Calculations on bcc Mo Σ5 (001) twist grain boundary containing Sc (area per solute atom of 0.99 nm²) with r²SCAN (remark: this method missed its lab check) yield a solute binding energy at the most stable site relative to a substitutional site in bulk Mo, negative if bound of -0.45 eV.
Calculations on a free-standing (01-11) La2O3 slab (hexagonal, P-3m1) comprising 6 cation layers (orientation referred to a 3.9 Å × 3.9 Å × 6.1 Å cell, in-plane strain εxx = εyy = +2%, uncovered faces) with one-shot HSE06 on r2SCAN+rVV10 orbitals and geometries (remark: not checked against measurements) yield an E_surf (mean of both faces, relative to the equally strained crystal) of 0.7 J/m^2, an energy relative to the bulk hexagonal (P-3m1) phase without strain of 216.0 meV per cation and an energy of the equally strained crystal that it was cut from relative to the bulk hexagonal (P-3m1) phase without strain of 5.7 meV per cation.
With PBEsol on r2SCAN geometries, we obtain for a substitutional ruthenium impurity at the aluminum site in trigonal Ni2Al3 (P-3m1) (lowest-energy inequivalent site, rich limits bounded by the elemental phases or spontaneous vacancy formation, competing compounds not considered) (remark: not checked against measurements) a dissolution energy of Ru from bulk Ru (Ni-rich) of 1.03 eV and a dissolution energy of Ru from bulk Ru (Al-rich) of 2.07 eV.
With r²SCAN, we obtain for a Zn atom (with a share of the trapped electrons; neighbours O at 1.92, 2.03 and 2.11 Å; nearest metal In at 2.56 Å; 1.76 Å from the defect) at an O vacancy with one H 3.7 Å away (charge -1; as H on metal; the missing O was bonded to 2 In and 2 Zn; the metals nearest to the vacant site are Zn at 1.8 Å, In at 2.0 Å, Zn at 2.3 Å, In at 2.7 Å and In at 3.4 Å) in In-Ga-Zn oxide (amorphous, 5:1:6 metal atomic ratio) (remark: a learned potential made the glass; it may ionize in a larger cell; metals trap two of the electrons, and in HSE06 such forms are almost never as stable as charge +1) a change in atomic-sphere s occupancy Δns (same atom, with the defect minus without) of 0.08.
Calculations on a substitutional iridium impurity at the aluminum site in AlN (aluminum nitride) (charge -1, spin 3/2, about C3v symmetry, nucleus: Ir with 4 N at 2.10 to 2.14 Å, part of the defect and with the most spin) with PBEsol on HSE06 geometries yield a spin density integrated over the atom's Voronoi cell of 1.717 electrons.
Calculations on a Ga vacancy near the interface of SiO2 on the polar faces of GaN (3.9 Å into the GaN from interface 2, the N face, (000-1), of GaN against SiO2, at a site bonded to 4 N) with TASK (remark: one site in one model; the defect moves or rebonds away from this site; the same calculation in HSE06 missed its lab check) yield a spacing of the (q/q−1) and (q+1/q) charge transition levels, U_eff = ε(q/q−1) − ε(q+1/q), at q = 0 of 0.70 eV.
Calculations on an added O atom (bonded to 3 W at 1.99 to 2.13 Å; 1.2 Å outside the electrode's outer plane) at interstitial O (1.2 Å outside the electrode's outer plane) in a stack of W(110)/a-SiO2/W(110) stack with 1.8 extra O atoms per nm² with r2SCAN ΔSCF (remark: atoms' shifts narrowly missed their lab check; one small model of the interface; the stack has a lower, rebuilt form; the shift's zero is unsure by a few tenths of an eV) yield an O 1s BE shift (reference: mean peak position in defect-free amorphous SiO2, 3–5.5 Å from the metal) of -2.19 eV.
Calculations on a defect pair of a substitutional chlorine impurity at the oxygen site and a substitutional silicon impurity at the aluminum site in sapphire (alumina) (charge -1, spin 1/2, about C1 symmetry, nucleus: Cl with 3 Al at 2.13 to 2.22 Å, part of the defect, 2.71 Å from the atom with the most spin) with DD-PBE0 on HSE06 geometries yield a spin density integrated over the atom's Voronoi cell of 0.071 electrons.